Simulation summary

According to DFT-HSE06, $\mathrm{Si_{Ga}}$ in LaRu$_2$Ga$_3$ (space group No. 191) (1 of 18 replaced) has a ΔE$_{sub}$ of -0.48 eV.
According to OFR2, $\mathrm{Ti_{Sc}}$ (10-fold site) in Sc$_3$FeSi$_3$ (space group No. 12) (1 of 18 replaced) (remark: doubtful: it includes the strain energy of another functional's geometry) has a ΔE$_{sub}$ of 0.36 eV.
According to MS1, $\mathrm{Pb_{V}}$ (6-fold site) in V$_3$B$_2$ (space group No. 127) (1 of 18 replaced) (remark: doubtful: it includes the strain energy of another functional's geometry) has a ΔE$_{sub}$ of 6.67 eV.
According to r²SCAN+SOC, $\mathrm{Pb_{Sb}}$ in Sb$_2$Te$_3$ (space group No. 43) (1 of 12 replaced) (remark: doubtful: it includes the strain energy of another functional's geometry) has a ΔE$_{sub}$ of -0.50 eV.
According to MS-PBEl, $\mathrm{Ir_{Pt}}$ (11-fold site) in Pt$_5$SnP (space group No. 123) (1 of 20 replaced) (remark: doubtful: it includes the strain energy of another functional's geometry) has a ΔE$_{sub}$ of 0.23 eV.
According to SOGGA, $\mathrm{Ge_{Al}}$ (8-fold site) in HfNi$_4$Al$_3$ (space group No. 166) (1 of 12 replaced) (remark: doubtful: it includes the strain energy of another functional's geometry) has a ΔE$_{sub}$ of 0.84 eV.
At the TM level, $\mathrm{Sn_{Ge}}$ (site 1 of 3) in Sc$_2$Pt$_3$IrGe$_4$ (space group No. 21) (1 of 12 replaced) (remark: doubtful: it includes the strain energy of another functional's geometry) shows a ΔE$_{sub}$ of 0.14 eV.
At the DFT-r2SCAN level, $\mathrm{Pb_{Ti}}$ in orthorhombic CaTiO$_3$ (space group No. 62) (1 of 8 replaced) shows a ΔE$_{sub}$ of 8.14 eV.
According to DFT-r2SCAN, $\mathrm{Al_{Ga}}$ in Sr$_5$Ga$_2$Bi (space group No. 69) (1 of 8 replaced) (remark: doubtful: it includes the strain energy of another functional's geometry) has a ΔE$_{sub}$ of 0.60 eV.
At the DFT-PBEsol level, $\mathrm{Nb_{Sn}}$ in beta-NaFeO2-type MgSnN$_2$ (1 of 8 replaced) shows a ΔE$_{sub}$ of -1.88 eV.
At the DFT-r2SCAN level, $\mathrm{Ge_{Sb}}$ in InAlPSb (space group No. 26) (1 of 8 replaced) (remark: doubtful) shows a ΔE$_{sub}$ of 0.61 eV.
According to DFT-PBEsol, $\mathrm{Sb_{S}}$ (next to 2 Pb and 4 Sn) in SnPbS$_2$ (space group No. 47) (1 of 12 replaced) has a ΔE$_{sub}$ of 1.54 eV.
According to MACE-MPA-0 (machine-learned potential), the Cd_Mg defect in Mg₂Rh₅ZnB₂ (space group No. 127) (1 of 8 replaced) has a ΔE$_{sub}$ of 1.16 eV.
At the AM05 level, $\mathrm{Lu_{Y}}$ in Y$_2$IrPdC (space group No. 123) (1 of 12 replaced) (remark: doubtful: it includes the strain energy of another functional's geometry) shows a ΔE$_{sub}$ of 0.02 eV.
According to DFT-PBEsol, $\mathrm{Lu_{Ca}}$ in CaCrF$_5$ (space group No. 15) (1 of 4 replaced) has a ΔE$_{sub}$ of -0.22 eV.
According to r²SCAN+SOC, $\mathrm{Hf_{Zr}}$ (next to 4 Al, 4 Pd and 4 Zr) in Zr$_3$Pd$_2$Al (space group No. 123) (1 of 12 replaced) (remark: doubtful: it includes the strain energy of another functional's geometry) has a ΔE$_{sub}$ of 0.14 eV.